Calculated properties

adsorbed CH3CH(CH3)NCH2 on Al-terminated NiAl(100) by detailed balance with unit sticking on optB88-vdW//rev-vdW-DF2 (remark: the same calculation in rev-vdW-DF2 missed its lab check on binding energies) -> lg(k_des/s⁻¹) at T = 200 °C -11.6, lg(k_des/s⁻¹) at T = 300 °C -6.4, lg(k_des/s⁻¹) at T = 400 °C -2.8
AlHBr2 adsorbed on Al-terminated D023-ZrAl3(110) by detailed balance with unit sticking on optB88-vdW//rev-vdW-DF2 (remark: the same calculation in rev-vdW-DF2 missed its lab check on binding energies) -> lg(k_des/s⁻¹) at T = 200 °C -6.4, lg(k_des/s⁻¹) at T = 300 °C -2.4, lg(k_des/s⁻¹) at T = 400 °C 0.5